Task: estimate the PET-MAD-S 1.6 (machine-learned potential) result for Mo₁₆AgAu (C2/m).
Answer: softest optical mode frequency at q = 0 (negative if unstable) 78.68 cm^-1